Crystal & Space group & System & Method & Remark & Result \\
\hline
ZnTe (F-43m) with N on 1.56% of the Te sites (2.8×10²⁰ cm⁻³) & - & periodic array of neutral dopants, at the undoped r2SCAN+rVV10 lattice, no spin-orbit coupling & LAK on r2SCAN geometries & not checked against measurements & p/N$_{A}$ 1 \\
chlorine transfer to the surface (SiH$_{2}$Cl$_{2}$* → SiH$_{2}$Cl* + Cl*) on Si-terminated TaSi$_{2}$(10$\bar{1}$2) with an initial Si adatom density of 11.8 nm⁻² & - & slab cell with a surface area of 1.53 nm² & harmonic transition-state theory on RPBE//rev-vdW-DF2 & - & log10 of the reverse rate constant in s⁻¹ at 300 °C, per site at unit coverages -5.2; log10 of the reactive sticking coefficient at 300 °C -13.9 \\
4H-silicon carbide & - & complex formed by Mg replacing Si and Cl replacing C (Mg$_{Si}$–Cl$_{C}$), 4H polytype, charge 0, spin 1/2, on the hexagonal site of C and the quasi-cubic site of Si, about C1 symmetry, nucleus: Mg with 3 C at 2.02 to 2.03 Å and 1 Cl at 2.32 Å, part of the defect, 3.87 Å from the atom with the most spin & DD-PBE0 on HSE06 geometries & - & C$_{Q}$(²⁵Mg) 28.0 MHz; local spin population from Voronoi analysis 0.002 electrons \\
surface decomposition of C$_{2}$H$_{6}$* to C$_{2}$H$_{5}$* + H* on the Al termination of Ni$_{2}$Al$_{3}$(10$\bar{1}$1) & - & - & RPBE//rev-vdW-DF2 & not checked against measurements & energy change of the surface reaction, each species adsorbed on its own -0.23 eV \\
chlorine interstitial (Cl_i) in amorphous In-Ga oxide with In:Ga = 1:1 & - & - & r2SCAN & a learned potential made the glass; not checked against measurements; a lower hop is often missed; one hop doesn't show how mobile it is & standard deviation over sites of the lowest single-hop barrier for Cl migration, charge -1 0.69 eV \\
amorphous In-Ga-Zn oxide (In:Ga:Zn = 2:1:2) & - & O atom (bonded to 1 In, 1 Ga and 2 Zn at 1.88 to 2.23 Å), defect-free, quenched sample 5 & r2SCAN & such values missed their lab check; a learned potential made the glass & ¹⁷O quadrupole coupling C_Q (eQV_zz/h) -2.32 MHz; electric field gradient asymmetry parameter 0.47 \\
amorphous indium gallium zinc oxide with an atomic ratio of In:Ga:Zn = 1:4:1 & - & Zn atom (bonded to 5 O at 1.89 to 2.22 Å), no defects, quench #5 & r2SCAN & such values missed their lab check; a learned potential made the glass & ⁶⁷Zn C_Q -21.4 MHz; electric field gradient asymmetry parameter 0.49 \\
rearranged form of amorphous SiO2 with F & - & one impact of a neutral 50 eV Ar atom, incident along the normal, on a line that passes 0.56 Å from F 1.4 Å below the top and 0.92 Å from Si 2.3 Å below the top, slab at 0 K, depths below the host's highest atom, negative above it & r2SCAN molecular dynamics & one trajectory, not a mean; a learned potential made the glass & distance from the projectile to the nearest atom at 0.8 fs 3.25 Å; distance from the projectile to the nearest atom at 5 fs 2.61 Å; distance from the projectile to the nearest atom at 9.2 fs 1.99 Å; distance from the projectile to the nearest atom at 13.7 fs 1.49 Å; distance from the projectile to the nearest atom at 15.7 fs 1.41 Å; distance from the projectile to the nearest atom at 19.9 fs 1.67 Å \\
product complex of the gas-phase protolysis Ta((CH3)3CN)(N(CH3)2)3 + HCOOH → Ta((CH3)3CN)(N(CH3)2)2(HCOO) + HN(CH3)2 & - & singlet state & ωB97X-D3(BJ) & - & distance between the H and N atoms that become bonded in the reaction 1.02 Å; H-N Mayer bond order (bond formed by the reaction) 0.94 \\
($\bar{1}$11) facet of HfF$_{4}$ & - & reaction Hf* + 4 F* + 3 H2(g) → Hf vacancy + HfH3F(g) + 3 HF(g) at a top Hf atom (originally bonded to 6 F), 1.78 nm² slab cell & ωB97M-V//r2SCAN+rVV10 & r2SCAN+rVV10 missed its lab check on which materials etch & overall ΔE per removed atom 9.49 eV \\
HfZrO$_{4}$ (HZO) & Pc, no. 7 & complex formed by Y replacing Hf and Ta replacing Hf (Y$_{Hf}$–Ta$_{Hf}$), polar orthorhombic phase, Hf and Zr in alternate (001) planes, charge +1, spin 1/2, about C1 symmetry, nucleus: O with 1 Hf at 2.03 Å, 1 Zr at 2.14 Å, 1 O at 2.33 Å and 1 Y at 2.42 Å, 2.33 Å from the atom with the most spin & r2SCAN on HSE06 geometries & a lower, rearranged state exists & ¹⁷O NQCC -5.79 MHz; local spin population from Voronoi analysis 0.368 electrons \\
HfO2 & Pca21 & N on O's site next to interstitial H, charge +2, at a 3-fold site of O, C1 symmetry, local vibrational mode: the 4th highest of 4, mainly a stretch of O-N & r2SCAN & its lab check passed, but had no case like this; may lie within the host's longitudinal optical band & ω$_{harm}$ 820 cm-1; harmonic frequency ω with nitrogen-15 substituted for the defect's nitrogen-14 atom 808 cm-1; ω$_{harm}$ (¹⁶O→¹⁸O, one O at 1.50 Å from defect N) 803 cm-1 \\
fluorinated bixbyite Y2O3(111), with 3.1 bridging F per nm² & - & Si atom (in C3H9Si; bonded to 3 C, and to O of the surface) of reacted SiMe3Cl (split into C3H9Si (on O) and Cl (on Y)), coverage 0.52 per nm² & HSE06 ΔSCF on r2SCAN+rVV10 geometries & its lab check passed, but had no case like this; other products may be lower & Si 2p3/2 binding energy (referenced to the vacuum level of the adsorbate-free surface, calibrated to one measured line) 105.91 eV \\
polar Pca2₁ phase of ZrO$_{2}$ with 3.12 cat.% Y and 3.12 cat.% V & - & stress-free boundary conditions, one quasirandom Zr$_{30}$YVO$_{64}$ simulation cell, whole-cell polarization switching that swaps polar and spacer layers & r2SCAN+rVV10 & - & mean anion shift relative to the cation sublattice 0.527 Å; effective charge per anion over the polarisation reversal path -1.96 e \\
amorphous indium gallium zinc oxide with an atomic ratio of In:Ga:Zn = 3:2:1 & - & O atom (neighbours Ga at 1.85 Å (which has 4 O), Zn at 1.95 Å (4 O), In at 2.16 Å (5 O)), quenched structure 1, no defects, broadening of 1 eV, energy axis shifted so the ZnO peak matches experiment & r2SCAN with half a core hole & not checked against measurements; a learned potential made the glass & absolute height of the 1st of 3 peaks in the oxygen K-edge absorption spectrum 0.99 Mb; σ$_{peak}$ (O K-edge, 2nd of 3 peaks) 0.87 Mb; oxygen K-edge X-ray absorption cross section at peak 3 of 3 0.50 Mb \\
zb-AlN:Li,Ta with Li on 8.33% and Ta on 8.33% of cation sites & - & σ = 0, single SQS configuration, Al$_{40}$Li$_{4}$Ta$_{4}$N$_{48}$ & r2SCAN & not checked against measurements & relative energy with respect to the wurtzite phase 12.2 meV per formula unit \\